First-principles data

amorphous HfO$_2$ with 6.7 OH/nm², reaction O-[C4H12NSi]* + Hf(MeCp)2Me(OMe) → O-Hf(MeCp)2(OMe)* + [C4H12NSi]Me (Hf(MeCp)2Me(OMe) = methoxo(methyl)bis(methylcyclopentadienyl)hafnium) at a full inhibitor layer of bis(dimethylamino)dimethylsilane (bound by SiMe2(NMe2)2 + H* → SiC4H12N* + C2H7N; 1.7 per nm²), 10 Pa gas pressure, 1.19 nm² cell | transition-state theory on r2SCAN+rVV10 (remark: not checked against measurements; from a constrained structure, not a true saddle; one patch of a glass that a learned potential made; other bonds change too; with estimated vibrations) | log10 of the prefactor of the reaction from the adsorbed state in s⁻¹ (250 °C): 10.8 | log10 of the rate constant of the reaction from the adsorbed state in s⁻¹ (250 °C): -26.8
clean W(110), reaction [C11H19O2]* + HfCl4 → Cl* + [C11H19O2]HfCl3* at a full inhibitor layer of 2,2,6,6-tetramethyl-3,5-heptanedione (enol) (bound by Hthd → C11H19O2* + ½ H2; 1.3 per nm²), 10 Pa gas pressure, 1.48 nm² cell | transition-state theory on r2SCAN+rVV10 (remark: not checked against measurements; from a constrained structure, not a true saddle; the top may be a constrained point on the way into the layer; with estimated vibrations) | log10 of the prefactor of the reaction from the adsorbed state in s⁻¹ (250 °C): 12.1 | log10 of the rate constant of the reaction from the adsorbed state in s⁻¹ (250 °C): 4.6